First-principles data

Within rev-vdW-DF2, cyclo[CH2CH2CH2CH2CH2] on Si-terminated tetragonal MoSi2(112) (remark: this method missed its lab check) is found to have a ΔE_ads (negative for stable adsorption) of -0.43 eV and a formation energy relative to CH4(g) and H2(g) of 3.03 eV.
Ru(C6H6)(chd) adsorbed on Ru(10-15) (chd: 1,3-cyclohexadiene) was studied in rev-vdW-DF2 (remark: this method missed its lab check; some starts fell apart, so it may be short-lived), where its ΔE_ads (negative for stable adsorption) equals -4.08 eV and its ΔEf (vs. Ru(s), CH4(g), H2(g)) equals 9.69 eV.